First-principles data

When Mg2GeSiN4 in Pmn2_1, #31 is calculated with an optimally tuned hybrid (PBE-based, with a spin-orbit correction), the excess of the minimum direct energy gap over Eg as predicted by the optimally tuned hybrid is 0.00 eV. When AgZn2AlO4 in I-42m, #121 is calculated with an optimally tuned hybrid (PBE-based, with a spin-orbit correction), the excess of the minimum direct energy gap over Eg as predicted by the optimally tuned hybrid is 0.55 eV. We ran an optimally tuned hybrid (PBE-based, with a spin-orbit correction) on CsLiZnTe2 in I-4m2, #119 and found that its excess of the minimum direct energy gap over Eg as predicted by the optimally tuned hybrid is 0.00 eV. When perovskite calcium titanium oxide in Pnma, #62 is calculated with an optimally tuned hybrid (PBE-based), the excess of the minimum direct energy gap over Eg as predicted by the optimally tuned hybrid is 0.00 eV, the tuned short-range Hartree–Fock exchange fraction is 23.4 % and the Wannier function spread (tuning orbital) is 1.14 Å². When orthorhombic zinc germanium nitride is calculated with an optimally tuned hybrid (PBE-based, with a spin-orbit correction), the excess of the minimum direct energy gap over Eg as predicted by the optimally tuned hybrid is 0.00 eV. We ran an optimally tuned hybrid (PBE-based, with a spin-orbit correction) on Hg2Nb2O7 pyrochlore and found that its excess of the minimum direct energy gap over Eg as predicted by the optimally tuned hybrid is 0.58 eV. When perovskite holmium scandate is calculated with an optimally tuned hybrid (PBE-based) (remark: 4f levels left out), the excess of the minimum direct energy gap over Eg as predicted by the optimally tuned hybrid is 0.02 eV, the tuned short-range Hartree–Fock exchange fraction is 27.1 % and the Wannier function spread (tuning orbital) is 1.20 Å². We ran an optimally tuned hybrid (PBE-based, with a spin-orbit correction) on ferroelectric lithium tantalate and found that its excess of the minimum direct energy gap over Eg as predicted by the optimally tuned hybrid is 0.02 eV. We ran an optimally tuned hybrid (PBE-based, with a spin-orbit correction) on CaZnO2 in Pmc21 and found that its excess of the minimum direct energy gap over Eg as predicted by the optimally tuned hybrid is 0.02 eV. We ran an optimally tuned hybrid (PBE-based, with a spin-orbit correction) on Sr2Si5N8 in Pmn2_1, #31 and found that its excess of the minimum direct energy gap over Eg as predicted by the optimally tuned hybrid is 0.05 eV. We ran an optimally tuned hybrid (PBE-based) on MgAlH5 in C222_1, #20 and found that its excess of the minimum direct energy gap over Eg as predicted by the optimally tuned hybrid is 0.22 eV, its tuned short-range Hartree–Fock exchange fraction is 43.5 % and its Wannier function spread (tuning orbital) is 1.18 Å². We ran an optimally tuned hybrid (PBE-based, with a spin-orbit correction) on Cd4Te3Se in Pmm2 and found that its excess of the minimum direct energy gap over Eg as predicted by the optimally tuned hybrid is 0.00 eV. When CuHgTeI in Pmma is calculated with an optimally tuned hybrid (PBE-based, with a spin-orbit correction), the excess of the minimum direct energy gap over Eg as predicted by the optimally tuned hybrid is 0.00 eV. When CuMg2AlSe4 in I-42m, #121 is calculated with an optimally tuned hybrid (PBE-based, with a spin-orbit correction), the excess of the minimum direct energy gap over Eg as predicted by the optimally tuned hybrid is 0.00 eV. We ran an optimally tuned hybrid (PBE-based, with a spin-orbit correction) on Mg2CdSe3 in Cc and found that its excess of the minimum direct energy gap over Eg as predicted by the optimally tuned hybrid is 0.00 eV. We ran an optimally tuned hybrid (PBE-based) on beta-silicon nitride and found that its excess of the minimum direct energy gap over Eg as predicted by the optimally tuned hybrid is 0.24 eV, its tuned short-range Hartree–Fock exchange fraction is 30.9 % and its Wannier function spread (tuning orbital) is 1.21 Å². We ran an optimally tuned hybrid (PBE-based, with a spin-orbit correction) on MgBeTe2 in I-42d, #122 and found that its excess of the minimum direct energy gap over Eg as predicted by the optimally tuned hybrid is 0.00 eV. When YInSe2 in R-3m, #166 is calculated with an optimally tuned hybrid (PBE-based, with a spin-orbit correction), the excess of the minimum direct energy gap over Eg as predicted by the optimally tuned hybrid is 0.88 eV. When Te2O5 in P21 is calculated with an optimally tuned hybrid (PBE-based, with a spin-orbit correction), the excess of the minimum direct energy gap over Eg as predicted by the optimally tuned hybrid is 0.24 eV. We ran an optimally tuned hybrid (PBE-based, with a spin-orbit correction) on Ag2BeSnS4 in I-4 and found that its excess of the minimum direct energy gap over Eg as predicted by the optimally tuned hybrid is 0.00 eV. We ran an optimally tuned hybrid (PBE-based, with a spin-orbit correction) on kyawthuite (bismuth antimonate) and found that its excess of the minimum direct energy gap over Eg as predicted by the optimally tuned hybrid is 0.21 eV. We ran an optimally tuned hybrid (PBE-based, with a spin-orbit correction) on alpha-tin monoselenide and found that its excess of the minimum direct energy gap over Eg as predicted by the optimally tuned hybrid is 0.32 eV. When Li2CdI4 in I-42m, #121 is calculated with an optimally tuned hybrid (PBE-based, with a spin-orbit correction), the excess of the minimum direct energy gap over Eg as predicted by the optimally tuned hybrid is 0.00 eV. When MgTiN2 in R-3m, #166 is calculated with an optimally tuned hybrid (PBE-based), the excess of the minimum direct energy gap over Eg as predicted by the optimally tuned hybrid is 1.22 eV, the tuned short-range Hartree–Fock exchange fraction is 14.9 % and the Wannier function spread (tuning orbital) is 1.79 Å².